DFT results

Q: What does r2SCAN+rVV10 give for CaTaO2N (Pmc21)?
A: The formation energy is -2.73 eV atom⁻¹.

Task: estimate the HSE result for Pb2WO5 (C2/m).
Answer: formation energy -1.69 eV atom⁻¹